Computed values

We ran LDA on InGaP2 (R-3m) and found that its density of states within about 0.2 eV of the Fermi level is 0.517 states/eV per atom and its mean Fermi velocity is 7.414 10⁵ m/s.
We ran GGA-PBEsol on AuCdIn8 (C222) (remark: doubtful) and found that its density of states within about 0.2 eV of the Fermi level is 0.405 states/eV per atom.
When IrPt3Ge4 (Pm) is calculated with PBE+SOC, the density of states within about 0.2 eV of the Fermi level is 0.295 states/eV per atom.
When Ag2CuSn (P3m1) is calculated with WC, the density of states within about 0.2 eV of the Fermi level is 0.354 states/eV per atom.
When LiSc2Ga2 (P4/mbm) is calculated with WC, the density of states within about 0.2 eV of the Fermi level is 0.752 states/eV per atom.
When BiSn (Fm-3m) (+2% uniaxial strain along [110]) is calculated with revTPSS (remark: doubtful: the k-mesh, or the interpolation on it, may be too coarse), the density of states within about 0.2 eV of the Fermi level is 0.637 states/eV per atom and the mean Fermi velocity is 12.46 10⁵ m/s.
We ran GGA-PBE on In4BN3As2 (R3m) and found that its density of states within about 0.2 eV of the Fermi level is 0.195 states/eV per atom.
When rock-salt ZrN (Fm-3m) is calculated with AM05, the density of states within about 0.2 eV of the Fermi level is 0.323 states/eV per atom and the mean Fermi velocity is 10.51 10⁵ m/s.
We ran GGA-PBEsol on Pb2SiGe3 (Cm) (+1.2% uniaxial strain along [001]) and found that its density of states within about 0.2 eV of the Fermi level is 0.109 states/eV per atom, its energy relative to the unstrained cell is 0.598 meV/atom and its uniaxial stress, positive in tension is 0.597 GPa.
When FeCoPt (I4mm) is calculated with revTPSS, the density of states within about 0.2 eV of the Fermi level is 0.861 states/eV per atom, the mean Fermi velocity is 3.528 10⁵ m/s, the spin polarisation near the Fermi level is -60.65 % and the largest spin moment on one atom is 2.882 μB.
We ran RPBE on HfZrGa6 (I4mm) and found that its density of states within about 0.2 eV of the Fermi level is 0.225 states/eV per atom.
When AgBiO3 (R-3) is calculated with r²SCAN (remark: doubtful), the density of states within about 0.2 eV of the Fermi level is 0.192 states/eV per atom.
When Co4Al3Si (R3) (+1.6% biaxial strain in the (0001) plane, other dimensions held) is calculated with GGA-PBE, the density of states within about 0.2 eV of the Fermi level is 0.775 states/eV per atom, the spin polarisation near the Fermi level is -5.57 %, the largest spin moment on one atom is 0.517 μB, the energy relative to the unstrained cell is 6.767 meV/atom and the mean in-plane stress, positive in tension is 5.831 GPa.
When CrGe2S3 (Immm) (+2.4% uniaxial strain along [001], other dimensions held) is calculated with LDA, the density of states within about 0.2 eV of the Fermi level is 0.266 states/eV per atom, the spin polarisation near the Fermi level is 99.31 % and the largest spin moment on one atom is 3.930 μB.
When ZrPtSi2 (Pmc21) (+2% uniaxial strain along [010]) is calculated with GGA-PBEsol, the density of states within about 0.2 eV of the Fermi level is 0.489 states/eV per atom, the energy relative to the unstrained cell is 3.737 meV/atom and the uniaxial stress, positive in tension is 3.904 GPa.
We ran GGA-PBEsol on Ta2MoVC4 (R-3m) (+1.5% biaxial strain in the (0001) plane, other dimensions held) and found that its density of states within about 0.2 eV of the Fermi level is 0.368 states/eV per atom, its energy relative to the unstrained cell is 10.87 meV/atom and its mean in-plane stress, positive in tension is 11.20 GPa.
We ran r²SCAN on AlBNSb (R3m) and found that its density of states within about 0.2 eV of the Fermi level is 0.119 states/eV per atom.
We ran GGA-PBE on BaPbZrNbO6 (F-43m) and found that its density of states within about 0.2 eV of the Fermi level is 0.297 states/eV per atom.
We ran PBEsol+SOC on a sheet of HfNbSe4 and found that its density of states within about 0.2 eV of the Fermi level is 0.416 states/eV per atom.
We ran r²SCAN+rVV10 on Rh4PAs (R-3m) and found that its density of states within about 0.2 eV of the Fermi level is 0.317 states/eV per atom.
We ran GGA-PBE on TiVO4 (Cmmm) (-0.8% biaxial strain in the (100) plane) and found that its density of states within about 0.2 eV of the Fermi level is 0.448 states/eV per atom, its spin polarisation near the Fermi level is 98.34 % and its largest spin moment on one atom is 0.822 μB.
We ran GGA-PBEsol on In2GaSbAs2 (P3m1) (-0.8% uniaxial strain along [0001]) and found that its density of states within about 0.2 eV of the Fermi level is 0.077 states/eV per atom, its energy relative to the unstrained cell is 0.493 meV/atom and its uniaxial stress, positive in tension is -0.695 GPa.
We ran GGA-PBEsol on ZrTiSi4 (Amm2) (at 12 GPa) and found that its density of states within about 0.2 eV of the Fermi level is 0.217 states/eV per atom.
When IrCu2 (P-3m1) is calculated with GGA-PBE, the density of states within about 0.2 eV of the Fermi level is 0.733 states/eV per atom and the mean Fermi velocity is 4.063 10⁵ m/s.
When TaTiGe2Si2 (F222) is calculated with PW91, the density of states within about 0.2 eV of the Fermi level is 0.303 states/eV per atom.
When MoIr (R-3m) is calculated with GGA-PBEsol, the density of states within about 0.2 eV of the Fermi level is 0.792 states/eV per atom and the mean Fermi velocity is 6.365 10⁵ m/s.
When Ta3NbC4 (Cmmm) is calculated with BLYP, the density of states within about 0.2 eV of the Fermi level is 0.350 states/eV per atom.
We ran SCAN on Fe (Fm-3m) (remark: doubtful) and found that its density of states within about 0.2 eV of the Fermi level is 1.545 states/eV per atom, its mean Fermi velocity is 3.829 10⁵ m/s, its shear modulus (Hill average) is 215.6 GPa, its Young's modulus (Hill average) is 537.0 GPa, its elastic constant C11 is 510.4 GPa and its elastic constant C12 is 272.2 GPa. In experiments on Fe (Im-3m), the shear modulus is 83 GPa (298 K). In experiments on Fe (α, Im-3m), the Young's modulus is 210 GPa (293 K).
We ran LDA on Cu3Au-type PdCu3 (+2% biaxial strain in the (001) plane, other dimensions held) and found that its density of states within about 0.2 eV of the Fermi level is 0.377 states/eV per atom, its mean Fermi velocity is 6.908 10⁵ m/s, its energy relative to the unstrained cell is 9.747 meV/atom and its mean in-plane stress, positive in tension is 7.476 GPa.
We ran RPBE on NaTi2CAs (P4mm) (-1.2% uniaxial strain along [100]) (remark: doubtful) and found that its density of states within about 0.2 eV of the Fermi level is 0.448 states/eV per atom.
When SnAl2 (Immm) (at 4 GPa) is calculated with rSCAN, the density of states within about 0.2 eV of the Fermi level is 0.407 states/eV per atom and the mean Fermi velocity is 15.25 10⁵ m/s.
When IrMn (P4/mmm) (-3% uniaxial strain along [110]) is calculated with GGA-PBE, the density of states within about 0.2 eV of the Fermi level is 0.907 states/eV per atom, the mean Fermi velocity is 5.166 10⁵ m/s and the spin polarisation near the Fermi level is 15.86 %.